Calculated properties

With scalar-relativistic r2SCAN, we obtain for an isolated system of one neutral vanadium atom and one neutral cesium atom (minimum-energy electronic state among those found) a ΔE from the lowest to the next-lowest electronic configuration found at R = 0.45 Å of 0.86 eV, a ΔE from the lowest to the next-lowest electronic configuration found at R = 0.5 Å of 0.83 eV, a ΔE from the lowest to the next-lowest electronic configuration found at R = 1 Å of 0.07 eV, a ΔE from the lowest to the next-lowest electronic configuration found at R = 1.1 Å of 0.02 eV, a ΔE from the lowest to the next-lowest electronic configuration found at R = 1.2 Å of 0.30 eV and a ΔE from the lowest to the next-lowest electronic configuration found at R = 1.3 Å of 0.32 eV. With HISS, we obtain for a regular Si-Si bond near the interface of SiO2 on Si(001) under 1.5% biaxial tension (1.5 Å into Si from interface 1, site bonded to 1 O and 3 Si) (remark: one site in one model; shallow levels aren't counted) a most stable charge state over the full Si bandgap of 0.00 e.